Simulation summary

| Compound | Space group | System | Theory | Remark | Result |
|---|---|---|---|---|---|
| monoclinic ZrO2 | P21/c | Si on Zr's site next to interstitial O | HSE06 | some electrons of Si_Zr(-2) may be the host's own | binding energy Eb (n-type limit, EF = Ec, positive means attraction) -0.14 eV |
| rhombohedral LaAlO3 | - | N_O-N_O | PBE0 | - | binding energy Eb (N_O^{0} + N_O^{3+} ⇌ (N_O–N_O)^{3+}, positive means attraction) 3.59 eV; binding energy Eb (N_O^{0} + N_O^{1+} ⇌ (N_O–N_O)^{1+}, positive means attraction) 2.28 eV; binding energy Eb (N_O^{1-} + N_O^{1-} ⇌ (N_O–N_O)^{2-}, positive means attraction) -0.20 eV |
| alpha-quartz SiO2 | P3221 | N on O's site next to a vacancy of O | HSE06 | N_O–v_O(+2) is lower with its parts further apart; a lower state of N_O–v_O(+2) may be missing; N_O–v_O(+2) may not be converged | binding energy Eb (p-type limit, EF = Ev, positive means attraction) -1.06 eV |
| beta-Ga2O3 | C2/m | Ge on Ga's site next to a vacancy of O | PBE0 | - | binding energy Eb (Ge_Ga^{1+} + V_O^{0} ⇌ (Ge_Ga–V_O)^{1+}, positive means attraction) 0.42 eV |
| theta-Al2O3 | - | V_O-Si_Al | HSE06 | Si_Al–v_O(+3) is lower with its parts further apart | binding energy Eb (Si_Al^{1+} + V_O^{2+} ⇌ (Si_Al–V_O)^{3+}, positive means attraction) -1.13 eV |
| ZrSiO4 | I41/amd | F on O's site next to F on O's site | HSE06 | the host may rearrange around F_O–F_O(-1); the host may rearrange around F_O(-1) | binding energy Eb (F_O^{1-} + F_O^{0} ⇌ (F_O–F_O)^{1-}, positive means attraction) 0.71 eV |
| Si | - | Pt_Si-Bi_Si | HSE06 | - | binding energy Eb (Bi_Si^{0} + Pt_Si^{1-} ⇌ (Bi_Si–Pt_Si)^{1-}, positive means attraction) 0.70 eV |
| tungstenite (WS2) | P63/mmc, #194 | Re_W-Cl_S | HSE06 | the donor level of Re_W is probably too deep | binding energy Eb (EF = Ev + Eg/2, positive means attraction) 0.41 eV |
| zinc-blende BAs | - | C_As-Be_B | r²SCAN | - | binding energy Eb (Be_B^{1-} + C_As^{1-} ⇌ (Be_B–C_As)^{2-}, positive means attraction) -0.10 eV |